Calculated properties

* LuGaO₃ (P6₃cm, hexagonal): hybrid DFT (HSE06) calculated direct band gap 4.60 eV, calculated Eg (with SOC) 4.58 eV, crystallographic density Dx 8.19 g/cm3, ΔE vs. competing phases 14 meV/atom [lab value: LuGaO3 (phase not stated): density 8.8 g/cm³]
* Zn₃Sn₂P₄Te (I4̄m2, tetragonal): hybrid DFT (HSE06) calculated direct band gap 1.25 eV